r2SCAN+D4 predicts that SiTeS (P21/c) has an enthalpy of formation of -0.4 eV atom⁻¹.

r2SCAN gives Sn2Ta2O7 (Fd-3m) an enthalpy of formation of -2.4 eV atom⁻¹.

LDA predicts that Pt5Be4Cd (P4/mmm) has an enthalpy of formation of -0.7 eV atom⁻¹.

r2SCAN+rVV10 predicts that NaCl-type tin antimonide has an enthalpy of formation of 0.0 eV atom⁻¹.

r2SCAN predicts that Ti3N2 (C2/m) has an enthalpy of formation of -1.7 eV atom⁻¹.

r2SCAN+rVV10 predicts that La4ZnTe3 (Pm-3m) has an enthalpy of formation of -1.4 eV atom⁻¹.

r2SCAN+rVV10 gives SrPtIn6 (P4/mmm) an enthalpy of formation of -0.5 eV atom⁻¹.

HSE06 predicts that Bi2Mo3O12 (P21/c) has an enthalpy of formation of -1.7 eV atom⁻¹.